clean Mo(110), reaction C5HF6O2* + H2 → Hhfac + H* at a full inhibitor layer of hexafluoroacetylacetone (enol) (bound by Hhfac → C5HO2F6* + ½ H2; 2.6 per nm²), supercell area 1.54 nm², p_gas = 10 Pa / transition-state theory on r²SCAN+rVV10 (remark: this method missed its lab check on layers' densities and losses) / lg(k_des/s⁻¹) for gaseous product desorption, T = 250 °C: -10.1 / log10 of the reactive sticking coefficient at 250 °C: -25.7
amorphous TiO2 with 4.1 OH/nm², reaction O-H* + TiCl4 → O-TiCl3* + HCl at a full inhibitor layer of bis(dimethylamino)dimethylsilane (bound by SiMe2(NMe2)2 + H* → SiC4H12N* + C2H7N; 2.0 per nm²), less one molecule per cell,, supercell area 1.46 nm², p_gas = 10 Pa / transition-state theory on r²SCAN+rVV10 (remark: not checked against measurements; one patch of a glass that a learned potential made; with estimated vibrations) / lg(k_des/s⁻¹) for gaseous product desorption, T = 250 °C: 11.1 / log10 of the reactive sticking coefficient at 250 °C: -0.3